Task: estimate the HSE06 ΔSCF on r²SCAN geometries result for B on Al's site next to S on N's site in wurtzite AlN in P63mc (charge -1, atom: B with 3 N at 1.68 to 1.69 Å and 2 Al at 2.19 to 2.20 Å, part of the defect) (remark: such values missed their lab check, which had only other elements).
Answer: core-level B 1s binding-energy shift (relative to B on Al's site at charge 0) -3.22 eV

Task: estimate the r²SCAN ΔSCF result for the V<sub>N</sub>-C<sub>B</sub> associate in h-BN in No. 194 (at the measured lattice, charge -2, atom: B with 2 N at 1.47 to 1.57 Å and 1 C at 1.55 Å, 1.5 Å from the defect) (remark: such values missed their lab check, which had only other elements).
Answer: core-level B 1s binding-energy shift (relative to the perfect crystal) -2.49 eV, initial-state part of the B 1s shift (relative to the perfect crystal) -1.89 eV and final-state (screening) part of the B 1s shift (relative to the perfect crystal) -0.60 eV